Computed values

We ran our DFT code (PBE, 216 sites) on VV⁰ in strained 3C-SiC (3 side Sn atoms, ε = (+0.4, −2, −2)%) and found that its D value is 1374 MHz, its transverse zero-field splitting E is 7.51 MHz, its C-13 Fermi contact constant AFC at C1 is 99.7 MHz and its dipolar part b of the ¹³C hyperfine tensor at C1 is 19.6 MHz.

When OV⁰ in 3C-SiC with cap Ge and side C at (−2, −2, 0)% strain is calculated with VASP (PBE), the D value is 1748 MHz, the transverse zero-field splitting E is 532 MHz, the C-13 Fermi contact constant AFC at C1 is 46.6 MHz and the dipolar part b of the ¹³C hyperfine tensor at C1 is 29.3 MHz.

We ran PBE spin-spin tensor on NV (q = −1) in diamond and found that its D value is 3033 MHz and its transverse zero-field splitting E is 0.705 MHz.